Computed values

r2SCAN predicts that vacancy-mediated cobalt diffusion in HfB$_2$ (P6/mmm, No. 191) (on the Hf sublattice, in a pair with one Hf vacancy) has a Bader charge of Co in the lowest-energy configuration of 0.69 e, a magnetic moment of Co in the lowest-energy state of 2.04 μB, a relaxation volume in the lowest-energy state of -6.8 Å3, a shortest Co–B interatomic distance in the most stable configuration of 2.39 Å and a shortest Co–Hf interatomic distance in the most stable configuration of 3.01 Å. HSE06 predicts that a germanium dangling bond back-bonded to three germanium atoms near the interface of GeO$_2$ with Ge(001) (1.5 Å into the Ge from interface 2, total charge -1, reaction: Ge-H → bare Ge + H in a nearby bond) (remark: one path at one site in one model; the bonds that change differ from those named; the products have a lower arrangement; not checked against measurements) has a backward barrier of 0.28 eV. r²SCAN+rVV10 on r²SCAN geometries predicts that Ag interstitial in hydrogenated amorphous silicon carbonitride (a-SiCN:H, 39 at.% H) (charge -1, Fermi level at the gap centre, ⟨lowest-energy site⟩ averaged over the simulation cells) (remark: not checked against measurements; the glass is a bond-switching model) has a solution energy relative to bulk Ag of 1.87 eV and a solution energy relative to a free silver atom of -1.30 eV. rev-vdW-DF2 predicts that an ordered monolayer of the alkyne C20H38 (R-C≡CH → RCC* + ½ H2, R = octadecyl) on (111) face of bare rhodium (molecular coverage 4.02 nm⁻², 1 per periodic cell) (remark: not checked against measurements) has a per-molecule reaction energy ΔE$_r$ (from the uncoated surface and gaseous reactant, ΔE$_r$ < 0 favorable) of -3.57 eV, an areal reaction energy ΔE/A (uncoated surface and gas as reference, ΔE < 0 favorable) of -14.3 eV/nm² and a surface work function prior to functionalisation of 5.47 eV. BEEF-vdW on rev-vdW-DF2 geometries gives an ordered monolayer of the alcohol C10H5F17O (R-OH → RO* + H*, R = 1H,1H,2H,2H-perfluorodecyl, H* on a surface anion) on clean rutile TiO$_2$ (110) surface (molecular coverage 3.49 nm⁻², 2 per periodic cell) (remark: this kind of calculation missed its lab check; sensitive to the slab's thickness; such changes were mostly too negative; protons moved, so the layer isn't quite the equation's product) a work function change upon coating (vacuum level shift, no band bending) of -0.10 eV. optB88-vdW//rev-vdW-DF2 gives the reaction Cu(hfac)2(g) + 8 HCHO(g) → Cu(s) + 3 C2H2(g) + 12 CO(g) + 12 HF(g) (hfac: hexafluoroacetylacetonate) (remark: this method missed its lab check, putting depositions too far uphill) a ΔE$_{rxn}$ (electronic) of 6.83 eV, a ΔG$_{rxn}$ (200 °C, each gas at 1 bar) of -7.39 eV, a ΔG$_{rxn}$ (300 °C, each gas at 1 bar) of -10.14 eV and a ΔG$_{rxn}$ (400 °C, each gas at 1 bar) of -12.88 eV. r2SCAN predicts that an In atom (bonded to 5 O; to 6 O without the defect; 1.81 Å from the defect) at an O vacancy (charge +2; the missing O was bonded to 4 In; nearest metals In at 1.8 Å, In at 2.4 Å, In at 2.9 Å, In at 3.0 Å and Zn at 3.2 Å) in amorphous In-Zn-O with In:Zn = 5:1 (remark: not checked against measurements; a learned potential made the glass; without the cell's charged background, about 0.2 eV higher per unit of positive charge; with the core hole its sign may differ) has a ΔE$_B$(In 1s, initial state) with respect to the pristine-film In average of 0.06 eV and an initial-state In 1s core-level binding energy shift relative to the same atom in the defect-free structure of 0.22 eV. r²SCAN+rVV10 gives the reaction Hf(OCH3)* + 3 F* → HfF3(OCH3)(g) at the added Hf atom (originally bonded to 6 F) on (100) surface of HfF$_4$ with one extra HfF$_4$ unit (1.52 nm² surface cell) (remark: not checked against measurements) an energy to desorb the etch product of 2.51 eV. r2SCAN predicts that a Ga atom (bonded to 4 O; 2.61 Å from the defect) at an O vacancy (charge +2; the missing O was bonded to 2 Ga and 1 Zn; nearest metals Zn at 2.0 Å, Ga at 2.3 Å, Ga at 2.6 Å, In at 3.0 Å and Ga at 3.7 Å) in amorphous 1:4:1 indium-gallium-zinc oxide (remark: such values missed their lab check; a learned potential made the glass; includes a lasting rearrangement of the glass) has a gallium-71 quadrupolar coupling C_Q of 23.6 MHz and an electric-field-gradient (EFG) asymmetry η of 0.88. PBEsol gives a lone Ti adatom on Ti(0001) strained biaxially by +1.5% (remark: not checked against measurements) a surface migration energy by the hopping mechanism, easiest direction of 0.093 eV. harmonic transition-state theory on optB88-vdW//rev-vdW-DF2 gives the reaction HI* → H* + I* on Si-terminated CoSi2(111) (remark: the same calculation in rev-vdW-DF2 missed its lab check on barriers; probably too high; no saddle, as the path falls straight to the products) a log10(k$_f$/s⁻¹) at 200 °C of 13.0, a log10(k$_f$/s⁻¹) at 300 °C of 13.1, a log10(k$_f$/s⁻¹) at 400 °C of 13.1, a 300 °C reverse rate constant per site at unit coverages, log10(k/s⁻¹) of 2.2 and a log10 of the reactive sticking probability at 300 °C of 0.0. LAK on r²SCAN+rVV10 geometries predicts that WSe$_2$ (2H polytype, P63/mmc) containing 3.2×10²⁰ Cl atoms per cm³ on 1% of its Se lattice sites (bulk layered material, ordered neutral dopants, lattice constants fixed at pristine r2SCAN+rVV10 values, SOC neglected) (remark: not checked against measurements) has a ΔE$_{VBM}$ (doped minus undoped, host cores aligned) of -0.015 eV, a retained spectral weight at the valence band maximum (VBM) of 99 %, a Cl character at the top of the valence band of 0.1 %, a doping-induced conduction band edge shift (aligned at the host cores) of -0.043 eV, an unfolded spectral weight of the conduction band minimum of 93 % and a chlorine character of the conduction band edge of 1.4 %. PW6B95-D3(BJ)//ωB97X-D3(BJ) predicts that the protolytic elimination of CH$_4$ from Sn(CH$_3$)(NH$_2$)$_3$ + NH$_3$ to form Sn(NH$_2$)$_4$ in the gas phase (remark: the same calculation in ωB97M-V missed its lab check on activation energies) has an activation enthalpy ΔH‡ at 298 K for the singlet pathway from isolated reactants of 151.3 kJ/mol. optB88-vdW//rev-vdW-DF2 gives CH$_3$N(CH$_2$)CH$_2$(ads) → CH$_3$NCH$_2$(ads) + CH$_2$(ads) on Al/Cu-terminated θ CuAl$_2$(101) (remark: the same calculation in rev-vdW-DF2 missed its lab check) a barrier height from the adsorbed reactant to the transition state of 1.11 eV. PBEsol predicts that CoSi (P213) (B20 structure, in tension along [100], other stresses relaxed) has a σ$_{true}$ (tension, ε = 1%) of 2.99 GPa, a σ$_{true}$ (tension, ε = 2.5%) of 7.04 GPa, a σ$_{true}$ (tension, ε = 5%) of 12.3 GPa, a σ$_{true}$ (tension, ε = 7.5%) of 16.2 GPa, a σ$_{true}$ (tension, ε = 10%) of 18.9 GPa and a σ$_{true}$ (tension, ε = 12.5%) of 20.7 GPa. LAK on r²SCAN geometries gives an O atom (neighbours In at 2.04 Å (which has 5 O), In at 2.08 Å (6 O), In at 2.10 Å (4 O); 2.67 Å from the defect) at an O vacancy holding one H (charge -1; as H on metal; the missing O was bonded to 2 In and 2 Zn; nearest metals Zn at 1.7 Å, In at 1.9 Å, Zn at 2.2 Å, In at 2.4 Å and Zn at 3.3 Å) in amorphous 3:1:1 indium-gallium-zinc oxide (remark: such values missed their lab check; a learned potential made the glass; it may ionize in a larger cell; metals trap two of the electrons, and in HSE06 such forms are almost never as stable as charge +1) a C_Q(¹⁷O) of 4.13 MHz and an electric-field-gradient (EFG) asymmetry η of 0.55. HSE06 gives Al on Hf's site next to Si on Hf's site in HfO2 (Pca21) (in its lowest form at each charge) (remark: not checked against measurements) a relaxation volume of the defect with charge -1, electron chemical potential at the VBM of 1.5 Å3, a defect relaxation volume in charge state -1 at E$_F$ = E$_{CBM}$ of 0.1 Å3, a change in formation energy per unit tensile biaxial strain in the (001) plane for charge state -1 with the Fermi level at the valence band maximum of -105 meV/% and a formation energy strain slope, uniaxial tension ∥ [100], q = -1, E$_F$ − E$_{VBM}$ = 0 of -94 meV/%. LDA predicts that single-layer NbOI$_2$-type TaOClBr in which Cl and Br occupy alternate bridge sites and each short metal pair straddles a bridging Cl (nonpolar reference, at the polar phase's lattice) (remark: not checked against measurements; it has no polar well) has a relative energy (polar phase set to zero) of 0.0 meV per 8-atom cell. r²SCAN+rVV10 predicts that the reaction O-SiH3* + tBuOH → O-SiH2(OtBu)* + H2 (co-reactant's ligand exchange; following O-H* + SiH3(NiPr2) → O-SiH3* + HNiPr2; the grafted Si is bonded to one O of the surface) on α-cristobalite SiO2(101) with 4.9 single silanols per nm² (1.63 nm² cell) has a ZPE(TS) − ZPE(adsorbed reactants) of -0.13 eV, a ΔZPE‡ relative to the separated reactants of -0.11 eV, a zero-point energy correction to the adsorption energy before reaction of 0.02 eV and a reaction zero-point energy change ΔZPE (infinitely separated reactants to infinitely separated products) of -0.20 eV. r2SCAN gives rock-salt Zn$_{0.67}$Mg$_{0.33}$O with 4.17% Zr substitution and 4.17% compensating cation vacancies (both per cation site) (stress-free, Zn$_{28}$Mg$_{16}$Zr$_2$O$_{48}$ SQS supercell, one configuration) (remark: not checked against measurements) an a of 4.267 Å. PBEsol ΔSCF on HSE06 geometries predicts that an O atom (bonded to 2 Si at 1.62 Å with an angle of 124°; 3.3 Å from the defect's centre; 5.0 Å into the amorphous SiO2 from the other interface) at an O vacancy (charge 0; 5.2 Å into the amorphous SiO2 from the interface) in a stack of SiO$_2$/Si(001) stack (structure 2) (remark: atoms' shifts narrowly missed their lab check; one small model of the interface) has an O 1s chemical shift from the average binding energy in the bulk-like region of the amorphous SiO$_2$ in the absence of the defect of 0.00 eV, an initial-state component of the O 1s binding-energy shift, referenced to the average peak position inside the pristine a-SiO$_2$ of 0.02 eV and a screening contribution to the O 1s binding-energy shift with respect to the average inside the a-SiO$_2$ without the defect of -0.02 eV. optB88-vdW//rev-vdW-DF2 predicts that adsorbed NO on Me-amd-precovered (2.5 nm⁻²) Ir(111) (1.61 nm² cell, Me-amd: N,N'-dimethylacetamidinate) (remark: the same calculation in rev-vdW-DF2 missed its lab check on clean surfaces; the clean surface's cell may differ in width) has a change in adsorption energy relative to the clean surface (positive = weaker binding) of -0.28 eV. r2SCAN predicts that O on N's site with added H near the interface of Si3N4 on the polar faces of Al0.25Ga0.75N (within Al$_{0.25}$Ga$_{0.75}$N at 4.1 Å from interface 1, formed by Si$_3$N$_4$ and the metal-polar (0001) surface of Al$_{0.25}$Ga$_{0.75}$N) (remark: one site in one model; a metastable level in HSE06; the passivant doesn't stay bonded at the defect; the same calculation in HSE06 missed its lab check) has a thermodynamic charge transition level ε(+1/0) referenced to the Al$_{0.25}$Ga$_{0.75}$N valence band maximum of 0.82 eV. LAK ΔSCF on r²SCAN geometries predicts that a Zn atom (neighbours O at 1.84, 1.87 and 1.92 Å; nearest metal Zn at 2.98 Å; 2.12 Å from the defect) at an O vacancy (charge +2; the missing O was bonded to 4 Zn; nearest metals Zn at 1.9 Å, Zn at 2.1 Å, Zn at 2.4 Å, Zn at 3.0 Å and Zn at 3.3 Å) in amorphous Ga-Zn-O with Ga:Zn = 1:2 (remark: not checked against measurements; a learned potential made the glass; without the cell's charged background, about 0.2 eV higher per unit of positive charge) has a Zn 2p core-level shift (CLS) from the mean Zn binding energy in the pristine film of 0.81 eV.